Relaxed structures from a DFT study of interstitial Be at the Ga core of the 30° Shockley partial in GaSb (F-43m)

They can include metastable forms and reference structures, such as a clean host or a free molecule. Learned potentials proposed many of the starting structures, and made any amorphous part.

The defect in the dipole's cell (BeGa288Sb288, charge +2), relaxed in r2SCAN:
577
Lattice="23.1983 -21.2788 1.0439 21.9976 21.2788 -0.9209 0 0 17.3492" pbc="T T T"
Sb 13.521 10.177 -0.385
Ga 31.076 11.067 -0.314
Sb 18.606 6.636 -0.197
Sb 26.127 6.628 -0.166
Ga 21.115 7.511 -0.164
Ga 28.62 7.508 -0.225
Sb 21.089 10.166 -0.176
Sb 28.593 10.158 -0.227
Ga 16.048 11.042 -0.247
Ga 23.595 11.047 -0.171
Sb 16.083 13.71 -0.217
Ga 26.097 14.589 -0.164
Ga 18.67 3.983 -0.127
Ga 26.192 3.979 -0.112
Sb 23.597 13.703 -0.132
Ga 18.608 14.588 -0.141
Sb 18.67 17.247 -0.052
Sb 26.123 17.244 -0.084
Ga 23.825 0.436 0.049
Ga 21.193 18.155 -0.026
Sb 14.019 -0.483 0.15
Ga 16.461 0.449 0.058
Ga 29.045 -3.088 0.245
Ga 14.038 -3.146 0.305
Sb 31.692 -7.486 0.436
Sb 34.229 -3.803 0.404
Ga 11.612 -6.828 0.501
Sb 11.629 -4.215 0.509
Sb 9.081 -7.582 0.641
Ga 34.237 -6.632 0.57
Ga 6.612 -3.131 0.773
Ga 36.898 -3.112 0.945
Sb 6.65 -0.453 0.934
Ga 4.215 0.481 1.047
Sb 44.592 -0.457 1.183
Ga 42.121 0.46 1.246
Sb 4.569 3.122 1.306
Be 34.686 -1.461 1.43
Sb 36.959 -0.41 1.403
Ga 7.125 3.986 1.377
Sb 7.18 6.649 1.481
Ga 37.319 4.057 1.616
Sb 37.355 6.694 1.654
Ga 9.717 7.491 1.694
Sb 12.36 3.043 1.832
Sb 34.829 3.219 1.8
Ga 32.361 7.566 1.794
Sb 32.344 10.203 1.825
Ga 12.257 11.073 1.758
Ga 14.866 3.973 1.949
Sb 14.812 6.634 1.864
Sb 29.887 6.64 1.935
Sb 17.315 10.172 1.937
Ga 27.341 11.039 1.95
Sb 10.367 -0.676 2.004
Ga 29.932 3.988 1.997
Sb 22.373 6.626 2.014
Ga 17.33 7.512 1.956
Ga 24.872 7.508 2.004
Sb 24.843 10.16 1.994
Ga 19.831 11.049 1.991
Sb 19.848 13.708 2.032
Sb 27.334 13.689 1.985
Ga 22.359 14.596 2.048
Sb 32.48 -0.462 2.093
Sb 19.94 3.092 2.066
Sb 27.453 3.096 2.062
Ga 22.439 3.974 2.075
Sb 22.408 17.253 2.137
Ga 24.915 18.152 2.113
Sb 25.128 -0.454 2.209
Ga 20.094 0.444 2.241
Ga 27.612 0.448 2.161
Ga 22.776 -17.261 2.348
Sb 17.609 -0.45 2.288
Ga 12.736 0.435 2.263
Sb 20.267 -18.16 2.38
Sb 22.836 -14.607 2.429
Ga 25.348 -13.724 2.442
Ga 22.829 -6.641 2.441
Sb 22.767 -3.988 2.37
Ga 17.753 -3.103 2.395
Ga 25.266 -3.105 2.375
Ga 17.853 -13.708 2.492
Sb 17.854 -11.06 2.519
Sb 25.37 -11.066 2.474
Ga 20.353 -10.177 2.473
Ga 27.885 -10.191 2.523
Sb 20.329 -7.524 2.456
Sb 27.872 -7.53 2.495
Ga 15.316 -6.662 2.536
Sb 15.273 -4.008 2.482
Sb 30.314 -3.996 2.468
Ga 30.389 -6.66 2.589
Ga 10.339 -3.265 2.615
Ga 32.829 -3.14 2.603
Sb 32.941 -11.103 2.691
Ga 12.851 -10.22 2.66
Sb 12.837 -7.58 2.693
Sb 35.496 -7.514 2.777
Ga 7.828 -6.714 2.827
Ga 34.785 0.771 2.811
Sb 7.843 -4.072 2.887
Ga 38.035 -6.688 2.995
Ga 8.111 0.451 2.994
Sb 38.1 -4.026 3.123
Ga 40.643 -3.129 3.173
Sb 3.05 -0.458 3.219
Ga 0.579 0.459 3.285
Sb 40.867 -0.468 3.389
Sb 8.433 3.066 3.531
Ga 38.417 0.438 3.592
Sb 38.538 3.115 3.74
Ga 36.116 7.562 3.844
Ga 10.999 3.879 3.925
Sb 10.995 6.571 3.896
Ga 33.634 4.174 3.975
Sb 33.595 6.779 3.973
Ga 13.515 7.493 4.008
Sb 13.52 10.175 3.959
Ga 31.094 11.055 4.019
Sb 31.215 3.103 4.145
Sb 18.598 6.629 4.142
Ga 28.63 7.521 4.108
Sb 28.599 10.17 4.107
Ga 16.045 11.046 4.096
Sb 16.074 13.713 4.139
Sb 16.15 3.089 4.161
Ga 18.663 3.973 4.214
Ga 26.194 3.978 4.227
Sb 26.138 6.629 4.168
Ga 21.109 7.508 4.175
Sb 21.089 10.165 4.161
Ga 23.595 11.05 4.166
Sb 23.608 13.707 4.203
Ga 18.596 14.592 4.204
Ga 26.112 14.595 4.172
Sb 26.16 17.254 4.25
Sb 23.708 3.089 4.253
Sb 18.652 17.252 4.306
Ga 21.171 18.154 4.32
Sb 21.391 -0.45 4.394
Sb 28.82 -0.456 4.372
Ga 16.292 0.445 4.427
Ga 23.873 0.44 4.37
Ga 31.287 0.437 4.384
Sb 24.002 -18.159 4.511
Ga 26.525 -17.261 4.527
Ga 21.507 -3.101 4.529
Sb 13.792 -0.478 4.544
Ga 19.037 -17.263 4.571
Sb 19.086 -14.609 4.643
Sb 26.595 -14.605 4.615
Ga 21.589 -13.721 4.607
Sb 21.601 -11.064 4.639
Ga 24.108 -10.183 4.639
Sb 24.088 -7.527 4.619
Ga 19.077 -6.644 4.626
Sb 19.017 -3.992 4.561
Sb 26.541 -3.996 4.566
Ga 14.011 -3.127 4.645
Ga 29.045 -3.1 4.621
Ga 29.12 -13.73 4.683
Sb 29.154 -11.065 4.707
Ga 16.608 -10.18 4.699
Sb 16.584 -7.533 4.689
Ga 26.597 -6.652 4.651
Sb 14.122 -11.085 4.793
Ga 31.68 -10.194 4.834
Sb 31.692 -7.513 4.782
Ga 11.549 -6.652 4.847
Sb 34.259 -3.905 4.811
Ga 34.212 -6.598 4.896
Sb 11.524 -3.983 4.861
Sb 9.075 -7.576 4.977
Ga 6.672 -3.144 5.104
Sb 6.915 -0.478 5.21
Ga 36.828 -3.097 5.273
Ga 4.417 0.453 5.337
Ga 34.895 0.693 5.329
Sb 44.503 -0.456 5.548
Ga 42.026 0.456 5.631
Sb 4.596 3.11 5.633
Sb 37.18 -0.479 5.731
Ga 7.139 3.977 5.695
Sb 7.191 6.642 5.806
Ga 37.349 4.077 5.932
Sb 37.366 6.709 5.994
Ga 9.723 7.491 6.026
Sb 34.874 3.223 6.082
Ga 12.255 11.085 6.099
Sb 12.32 3.024 6.189
Sb 14.799 6.617 6.209
Ga 32.354 7.576 6.177
Sb 32.342 10.21 6.181
Ga 14.845 3.95 6.295
Ga 29.93 3.986 6.301
Sb 22.375 6.627 6.348
Sb 29.881 6.64 6.268
Ga 17.321 7.501 6.296
Ga 24.874 7.507 6.336
Sb 17.312 10.162 6.274
Sb 24.842 10.158 6.329
Ga 19.829 11.044 6.327
Ga 27.34 11.035 6.288
Sb 27.329 13.684 6.329
Sb 19.945 3.092 6.4
Sb 27.451 3.091 6.398
Ga 22.443 3.974 6.411
Sb 19.852 13.703 6.365
Ga 22.362 14.595 6.38
Ga 24.924 18.158 6.436
Sb 32.74 -0.402 6.458
Ga 20.12 0.444 6.536
Ga 27.576 0.441 6.539
Sb 22.417 17.252 6.464
Sb 17.642 -0.454 6.559
Sb 25.099 -0.457 6.567
Sb 20.251 -18.162 6.727
Ga 22.763 -17.261 6.691
Sb 22.765 -3.989 6.712
Ga 17.756 -3.106 6.719
Ga 25.263 -3.107 6.714
Sb 22.829 -14.606 6.77
Ga 17.862 -13.699 6.828
Ga 25.34 -13.717 6.782
Sb 25.368 -11.06 6.812
Ga 20.356 -10.173 6.814
Sb 20.327 -7.521 6.8
Sb 27.881 -7.522 6.834
Ga 22.827 -6.642 6.783
Sb 15.277 -4.012 6.801
Sb 30.367 -3.968 6.816
Ga 12.568 0.419 6.763
Sb 17.857 -11.052 6.861
Ga 27.885 -10.184 6.863
Ga 15.322 -6.665 6.86
Ga 30.398 -6.635 6.919
Ga 32.879 -3.044 6.884
Sb 32.943 -11.106 7.028
Ga 12.851 -10.223 6.96
Sb 12.841 -7.584 6.957
Sb 35.476 -7.512 7.102
Ga 10.309 -3.261 7.14
Ga 7.822 -6.725 7.17
Ga 38.007 -6.664 7.342
Sb 7.819 -4.086 7.26
Sb 38.057 -3.999 7.458
Ga 40.6 -3.116 7.525
Sb 3.102 -0.45 7.478
Ga 7.938 0.477 7.499
Ga 0.627 0.46 7.56
Sb 10.29 -0.669 7.752
Sb 40.776 -0.453 7.798
Sb 8.394 3.088 7.888
Ga 38.306 0.501 7.971
Sb 38.519 3.154 8.092
Sb 10.985 6.578 8.238
Ga 36.111 7.575 8.184
Ga 10.977 3.891 8.275
Ga 33.629 4.027 8.305
Sb 33.626 6.678 8.302
Ga 13.508 7.496 8.347
Sb 13.518 10.175 8.294
Ga 28.621 7.507 8.445
Sb 28.594 10.157 8.444
Ga 16.045 11.045 8.43
Ga 31.076 11.067 8.358
Sb 16.168 3.088 8.498
Sb 31.168 3.133 8.481
Ga 18.67 3.983 8.548
Sb 18.606 6.636 8.479
Sb 26.128 6.627 8.506
Ga 21.115 7.512 8.511
Sb 21.089 10.167 8.499
Ga 23.595 11.048 8.503
Sb 16.077 13.711 8.462
Sb 23.597 13.704 8.543
Ga 18.6 14.592 8.534
Ga 26.097 14.589 8.51
Ga 31.369 0.495 8.577
Sb 23.705 3.086 8.591
Ga 26.194 3.976 8.563
Sb 26.123 17.244 8.591
Sb 18.666 17.25 8.624
Ga 21.189 18.155 8.65
Sb 21.34 -0.45 8.742
Sb 28.894 -0.448 8.685
Ga 23.827 0.435 8.717
Ga 16.461 0.45 8.733
Sb 24.012 -18.159 8.839
Sb 14.019 -0.483 8.825
Ga 19.029 -17.257 8.917
Ga 26.535 -17.264 8.852
Sb 26.601 -14.607 8.943
Ga 21.586 -13.718 8.948
Sb 19.003 -3.987 8.9
Sb 26.546 -3.988 8.901
Ga 21.494 -3.101 8.866
Ga 29.051 -3.096 8.941
Sb 19.083 -14.603 8.985
Ga 29.127 -13.74 9.013
Sb 21.604 -11.063 8.977
Sb 29.156 -11.072 9.041
Ga 16.597 -10.181 9.039
Ga 24.11 -10.18 8.978
Sb 16.569 -7.531 9.031
Sb 24.094 -7.524 8.956
Ga 19.063 -6.641 8.966
Ga 26.601 -6.645 8.984
Ga 14.038 -3.145 8.979
Sb 14.098 -11.058 9.132
Sb 31.689 -7.51 9.114
Sb 34.232 -3.888 9.124
Ga 31.678 -10.19 9.166
Ga 11.612 -6.828 9.175
Ga 34.205 -6.576 9.223
Sb 11.63 -4.215 9.183
Sb 9.081 -7.582 9.314
Ga 6.611 -3.131 9.448
Ga 36.777 -3.037 9.61
Sb 6.648 -0.453 9.608
Ga 4.212 0.481 9.72
Sb 44.6 -0.458 9.856
Ga 42.131 0.454 9.923
Sb 4.567 3.121 9.981
Sb 36.935 -0.391 10.079
Ga 7.124 3.986 10.051
Sb 7.18 6.648 10.155
Ga 37.319 4.07 10.298
Sb 37.359 6.704 10.332
Ga 9.716 7.494 10.369
Ga 12.254 11.09 10.434
Sb 12.36 3.044 10.507
Sb 34.834 3.232 10.493
Sb 14.811 6.637 10.542
Ga 32.357 7.575 10.471
Sb 32.343 10.21 10.499
Ga 14.865 3.976 10.626
Sb 29.884 6.647 10.606
Ga 17.33 7.514 10.632
Sb 17.314 10.173 10.611
Ga 27.342 11.038 10.622
Sb 10.367 -0.675 10.678
Sb 19.941 3.092 10.74
Sb 27.454 3.094 10.734
Ga 22.44 3.973 10.748
Ga 29.931 3.997 10.672
Sb 22.374 6.626 10.688
Ga 24.874 7.507 10.677
Sb 24.844 10.159 10.667
Ga 19.831 11.05 10.665
Sb 19.847 13.709 10.704
Sb 27.335 13.688 10.658
Ga 22.357 14.596 10.722
Sb 32.517 -0.432 10.798
Ga 27.602 0.444 10.834
Sb 22.407 17.253 10.811
Ga 24.914 18.152 10.788
Sb 25.12 -0.454 10.881
Ga 12.735 0.436 10.938
Ga 20.097 0.444 10.913
Ga 22.773 -17.262 11.023
Sb 22.765 -3.987 11.044
Ga 25.263 -3.104 11.046
Sb 17.611 -0.449 10.962
Sb 20.269 -18.162 11.056
Sb 22.836 -14.608 11.104
Ga 25.347 -13.725 11.117
Sb 25.368 -11.067 11.149
Ga 20.355 -10.173 11.148
Sb 20.329 -7.522 11.131
Ga 22.829 -6.64 11.116
Sb 30.343 -3.983 11.148
Ga 17.755 -3.102 11.069
Ga 17.854 -13.7 11.169
Sb 17.856 -11.054 11.195
Ga 27.882 -10.19 11.196
Sb 27.872 -7.53 11.169
Ga 15.317 -6.66 11.21
Ga 30.383 -6.643 11.249
Sb 15.274 -4.007 11.157
Ga 32.844 -3.051 11.198
Ga 12.851 -10.217 11.336
Ga 10.339 -3.264 11.29
Ga 34.805 0.718 11.303
Sb 32.941 -11.103 11.363
Sb 12.837 -7.577 11.368
Sb 35.479 -7.507 11.423
Ga 7.829 -6.715 11.501
Sb 7.844 -4.072 11.562
Ga 38.013 -6.662 11.659
Sb 38.074 -3.999 11.743
Ga 8.11 0.451 11.668
Ga 40.622 -3.125 11.843
Sb 3.051 -0.458 11.895
Ga 0.581 0.459 11.961
Sb 40.892 -0.472 12.071
Ga 38.435 0.408 12.161
Sb 8.433 3.067 12.206
Sb 38.544 3.093 12.404
Ga 36.113 7.567 12.519
Ga 11 3.881 12.6
Ga 33.62 4.187 12.646
Sb 10.996 6.574 12.57
Sb 33.59 6.789 12.649
Sb 13.517 10.186 12.633
Ga 13.513 7.501 12.685
Ga 31.095 11.056 12.696
Sb 16.151 3.09 12.836
Sb 31.202 3.112 12.818
Sb 18.6 6.629 12.816
Sb 26.139 6.63 12.842
Ga 21.11 7.508 12.849
Ga 28.629 7.526 12.782
Sb 21.09 10.165 12.835
Sb 28.599 10.173 12.782
Ga 23.597 11.049 12.84
Ga 16.043 11.054 12.768
Sb 16.07 13.723 12.796
Ga 26.113 14.594 12.846
Ga 31.25 0.439 12.95
Sb 23.708 3.09 12.928
Ga 18.665 3.973 12.889
Ga 26.194 3.978 12.896
Sb 23.608 13.707 12.877
Ga 18.594 14.592 12.876
Sb 26.16 17.253 12.924
Ga 23.872 0.441 13.043
Sb 18.649 17.251 12.968
Ga 21.169 18.154 12.994
Sb 21.39 -0.45 13.07
Sb 28.794 -0.449 13.053
Ga 16.294 0.445 13.101
Sb 24.002 -18.159 13.185
Ga 19.028 -17.264 13.242
Ga 26.525 -17.26 13.202
Sb 19.018 -3.991 13.236
Sb 26.532 -3.996 13.238
Ga 21.507 -3.101 13.203
Sb 13.793 -0.477 13.218
Sb 19.088 -14.609 13.317
Sb 26.596 -14.604 13.29
Ga 21.589 -13.72 13.281
Sb 21.601 -11.064 13.314
Ga 24.107 -10.182 13.313
Sb 24.088 -7.527 13.295
Ga 26.596 -6.65 13.321
Ga 19.077 -6.643 13.301
Ga 14.011 -3.126 13.32
Ga 29.03 -3.092 13.266
Ga 29.12 -13.728 13.357
Sb 29.155 -11.063 13.379
Ga 16.608 -10.177 13.375
Sb 16.585 -7.531 13.365
Sb 31.692 -7.507 13.441
Sb 34.243 -3.882 13.432
Sb 14.123 -11.082 13.47
Ga 31.679 -10.187 13.501
Ga 11.55 -6.651 13.523
Ga 34.205 -6.568 13.539
Sb 11.525 -3.982 13.536
Sb 9.075 -7.575 13.653
Ga 6.672 -3.144 13.778
Ga 34.893 0.725 13.812
Ga 36.807 -3.081 13.898
Sb 6.916 -0.478 13.886
Ga 4.417 0.454 14.013
Sb 44.512 -0.457 14.229
Sb 37.159 -0.465 14.324
Ga 42.038 0.455 14.3
Sb 4.597 3.112 14.308
Ga 7.14 3.98 14.37
Sb 7.193 6.646 14.48
Ga 37.346 4.069 14.585
Sb 34.875 3.21 14.729
Sb 37.369 6.703 14.663
Ga 9.725 7.495 14.7
Ga 12.253 11.098 14.777
Sb 12.322 3.024 14.863
Sb 14.8 6.618 14.881
Sb 29.878 6.65 14.946
Ga 32.353 7.578 14.854
Sb 17.313 10.165 14.944
Sb 32.342 10.212 14.861
Sb 32.736 -0.348 15.04
Ga 14.847 3.949 14.969
Ga 29.922 4 14.96
Sb 22.376 6.626 15.023
Ga 17.321 7.502 14.969
Ga 24.875 7.506 15.01
Sb 24.843 10.158 15.004
Ga 19.831 11.043 15.001
Ga 27.34 11.034 14.964
Sb 19.852 13.702 15.036
Sb 27.329 13.683 15.004
Sb 19.946 3.092 15.076
Sb 27.447 3.097 15.074
Ga 22.443 3.974 15.086
Ga 22.363 14.594 15.054
Sb 22.417 17.251 15.136
Ga 24.925 18.158 15.111
Sb 17.643 -0.455 15.234
Sb 25.09 -0.456 15.249
Ga 20.122 0.444 15.212
Ga 27.56 0.447 15.207
Sb 20.251 -18.162 15.396
Ga 22.763 -17.26 15.366
Sb 22.83 -14.606 15.444
Sb 22.762 -3.989 15.388
Ga 17.756 -3.107 15.394
Ga 25.26 -3.105 15.386
Ga 12.569 0.419 15.438
Ga 17.861 -13.699 15.498
Ga 25.342 -13.715 15.457
Sb 17.858 -11.053 15.535
Sb 25.371 -11.058 15.486
Ga 20.355 -10.173 15.488
Ga 27.888 -10.18 15.535
Sb 20.327 -7.522 15.475
Sb 27.885 -7.517 15.506
Ga 15.322 -6.664 15.536
Ga 22.827 -6.642 15.457
Sb 15.277 -4.012 15.477
Sb 30.352 -3.958 15.47
Ga 32.835 -2.969 15.453
Ga 12.851 -10.221 15.636
Sb 12.841 -7.583 15.633
Ga 30.402 -6.624 15.574
Sb 32.944 -11.099 15.697
Sb 35.48 -7.483 15.751
Ga 7.822 -6.725 15.846
Ga 10.309 -3.26 15.815
Sb 7.82 -4.086 15.935
Ga 38.019 -6.666 16.01
Sb 38.068 -3.995 16.072
Ga 40.617 -3.116 16.195
Sb 3.105 -0.451 16.156
Ga 0.631 0.461 16.239
Ga 7.939 0.477 16.174
Sb 10.291 -0.668 16.427
Sb 40.774 -0.455 16.471
Ga 38.294 0.488 16.524
Sb 8.395 3.089 16.562
Sb 38.507 3.139 16.756
Ga 10.978 3.891 16.949
Ga 33.63 4.012 16.939
Sb 10.985 6.579 16.911
Ga 36.113 7.568 16.85
Sb 33.63 6.666 16.977
Ga 13.51 7.494 17.019
Ga 31.364 0.506 17.144
Sb 31.163 3.142 17.146
Sb 16.169 3.087 17.171
Sb 23.704 3.086 17.269
Sb 21.338 -0.45 17.421
Sb 28.894 -0.441 17.355
Sb 24.015 -18.157 17.513
Ga 26.538 -17.26 17.527
Ga 21.494 -3.101 17.542
Ga 19.025 -17.268 17.586
Sb 26.605 -14.602 17.617
Ga 21.584 -13.723 17.621
Sb 24.094 -7.525 17.631
Ga 19.062 -6.642 17.641
Sb 19.002 -3.988 17.576
Sb 26.543 -3.988 17.576
Sb 19.079 -14.611 17.656
Ga 29.134 -13.732 17.687
Sb 21.603 -11.066 17.651
Sb 29.163 -11.06 17.715
Ga 16.596 -10.184 17.712
Ga 24.11 -10.182 17.652
Sb 16.568 -7.533 17.706
Ga 26.604 -6.645 17.656
Sb 14.098 -11.064 17.806
Ga 31.693 -10.183 17.84
